Calculated properties

Sc$_2$NiS in Cmcm, orthorhombic was studied in DFT-r2SCAN, where its elastic stiffness constant C$_{44}$ equals 58.9 GPa, its elastic stiffness constant C$_{55}$ equals 75.8 GPa and its elastic stiffness constant C$_{66}$ equals 43.0 GPa.

C$_7$H$_6$ClNO$_4$S in P$\bar{1}$, triclinic was studied in r2SCAN+rVV10, where its elastic stiffness constant C$_{24}$ equals 3.1 GPa, its elastic stiffness constant C$_{25}$ equals -0.3 GPa, its elastic stiffness constant C$_{26}$ equals 6.2 GPa, its elastic stiffness constant C$_{34}$ equals 2.5 GPa, its elastic stiffness constant C$_{35}$ equals -2.0 GPa and its elastic stiffness constant C$_{36}$ equals -1.0 GPa.

Within r2SCAN+rVV10, Ca2MgBi2 in P21/c is found to have an elastic stiffness constant C$_{44}$ of 19.8 GPa, an elastic stiffness constant C$_{55}$ of 13.4 GPa, an elastic stiffness constant C$_{66}$ of 22.8 GPa, an elastic stiffness constant C$_{15}$ of 6.0 GPa, an elastic stiffness constant C$_{25}$ of 0.5 GPa and an elastic stiffness constant C$_{35}$ of 2.8 GPa.

Within DFT-r2SCAN, ScCoGe in Pnma is found to have an elastic stiffness constant C$_{11}$ of 196 GPa, an elastic stiffness constant C$_{12}$ of 45.8 GPa, an elastic stiffness constant C$_{13}$ of 73.1 GPa, an elastic stiffness constant C$_{22}$ of 234 GPa, an elastic stiffness constant C$_{23}$ of 93.8 GPa and an elastic stiffness constant C$_{33}$ of 198 GPa.

LiMoO2 in C2/m was studied in r2SCAN+U, where its elastic stiffness constant C$_{11}$ equals 159 GPa, its elastic stiffness constant C$_{12}$ equals 84.1 GPa, its elastic stiffness constant C$_{13}$ equals 64.1 GPa, its elastic stiffness constant C$_{22}$ equals 176 GPa, its elastic stiffness constant C$_{23}$ equals 65.4 GPa and its elastic stiffness constant C$_{33}$ equals 186 GPa.

Within DFT-r2SCAN, GaCr$_3$N$_2$ in Cmcm, orthorhombic is found to have an elastic stiffness constant C$_{11}$ of 355 GPa, an elastic stiffness constant C$_{12}$ of 90.0 GPa, an elastic stiffness constant C$_{13}$ of 102 GPa, an elastic stiffness constant C$_{22}$ of 305 GPa, an elastic stiffness constant C$_{23}$ of 90.9 GPa and an elastic stiffness constant C$_{33}$ of 355 GPa.

Within DFT-r2SCAN, MgHfNiRh in F$\bar{4}$3m, cubic is found to have an elastic stiffness constant C$_{11}$ of 162 GPa, an elastic stiffness constant C$_{12}$ of 147 GPa and an elastic stiffness constant C$_{44}$ of 71.7 GPa.

K3HS2O8 in C2/c was studied in DFT-r2SCAN, where its elastic stiffness constant C$_{46}$ equals 6.0 GPa.

Within r2SCAN+rVV10, Sr$_6$Bi$_2$AsN in P2$_1$/c, monoclinic is found to have an elastic stiffness constant C$_{11}$ of 60.2 GPa, an elastic stiffness constant C$_{12}$ of 31.1 GPa, an elastic stiffness constant C$_{13}$ of 26.4 GPa, an elastic stiffness constant C$_{22}$ of 57.8 GPa, an elastic stiffness constant C$_{23}$ of 21.8 GPa and an elastic stiffness constant C$_{33}$ of 76.5 GPa.

BaSr3 in P4/mmm was studied in DFT-r2SCAN, where its elastic stiffness constant C$_{11}$ equals 23.9 GPa, its elastic stiffness constant C$_{12}$ equals -0.4 GPa, its elastic stiffness constant C$_{13}$ equals 9.1 GPa, its elastic stiffness constant C$_{33}$ equals 13.5 GPa, its elastic stiffness constant C$_{44}$ equals 12.1 GPa and its elastic stiffness constant C$_{66}$ equals 3.5 GPa.

Within r2SCAN+rVV10, LiCd$_2$GaSe$_4$ in I$\bar{4}$, tetragonal is found to have an elastic stiffness constant C$_{16}$ of -0.8 GPa.

Ga$_2$AlTe$_3$ in C2/m, monoclinic was studied in r2SCAN+rVV10, where its elastic stiffness constant C$_{11}$ equals 30.0 GPa, its elastic stiffness constant C$_{12}$ equals 18.2 GPa, its elastic stiffness constant C$_{13}$ equals 11.5 GPa, its elastic stiffness constant C$_{22}$ equals 78.8 GPa, its elastic stiffness constant C$_{23}$ equals 8.6 GPa and its elastic stiffness constant C$_{33}$ equals 59.7 GPa.